DFT results

DFT (LDA) run on MoSi₈Ta₂Ti₄W [Amm2] (remark: doubtful: it includes the strain energy of another functional's geometry) finished: ΔE_mix vs. Pmm2 Ti₂TaMoSi₄ and Pmm2 Ti₂TaWSi₄ = -0.270 meV/atom